DFT results

IrNi [I41/amd]
functional: vdW-DF-C09
density of states within about 0.2 eV of the Fermi energy: 1.118 states/eV per atom
mean magnitude of the group velocity on the Fermi surface: 3.425 10⁵ m/s

(001) Li9BiSb2 surface [Immm, orthorhombic], film 13.9 angstroms in thickness
functional: LAK
IP: 3.69 eV

MgNiSi [I4/mmm, tetragonal], neutral Si vacancy (VSi), 30-atom supercell, elemental reference states
functional: PBEsol
formation energy: 1.76 eV

Ta5Nb [R-3m, rhombohedral]
functional: optB88-vdW
volume per atom: 18.8 Å³/atom

TaSn4Se10 [P-3m1, trigonal], Te-on-Se substitution (TeSe) (site 2 of 5), substituted fraction x = 1/30
functional: optB88-vdW
remark: doubtful
density of states within about 0.4 eV of the Fermi energy: 0.217 states/eV per atom

CaY2ZrP4 [P2/m], Ti substituting for Y (site 2 of 2), 1 in 8
functional: vdW-DF3-opt2
density of states within about 0.4 eV of the Fermi energy: 0.186 states/eV per atom

(100) D023 MgAg3 surface, film 6.1 angstroms in thickness
functional: HSE06
density of states within about 0.2 eV of the Fermi energy: 0.286 states/eV per atom

(100) Rh2Pt surface [I4/mmm, tetragonal], film 6.8 angstroms in thickness
functional: PBEsol
surface formation energy: 2.66 J m-2

(100) HfNbPd surface [P4/nmm, tetragonal], film 8.5 angstroms in thickness
functional: MACE-MPA-0 (machine-learned potential)
surface formation energy: 2.05 J m-2

BaCo2Ga5 [Immm, orthorhombic]
functional: PBEsol
lowest optical phonon frequency at Γ (imaginary shown as negative): 43.65 1/cm

(010) Cu2CdSiSe3Te surface [Cm, monoclinic], film 4.1 angstroms in thickness
functional: HSE06
electron affinity χ: 3.62 eV

Ti2RuRh [Fm-3m], (110) surface, 10.8 Å film
functional: vdW-DF3-opt1
density of states within about 0.2 eV of the Fermi energy: 0.695 states/eV per atom